- SrMnGa2Ge [P2/m, No. 10], substitutional Si impurity at the Ga site (Si(Ga)), 1 in 12: PBEsol+DMFT (remark: doubtful: the result may owe much to the strain of another method's geometry) largest persistent d-electron local moment in the paramagnet 1.460 μB, max. instantaneous d moment 2.337 μB
- HgSbTeI [Cm, No. 8]: DFT (LDA) orientationally averaged effective hole mass (harmonic average) 0.430 m_e
- (11-20) MgCuS2 surface [P3m1, No. 156], 5.7 Å film: DFT (PBEsol) E_vac − E_F 5.45 eV
- V4MoAl [P4/mmm, No. 123]: DFT (r2SCAN) cell parameter a 3.080 angstrom, c 8.810 angstrom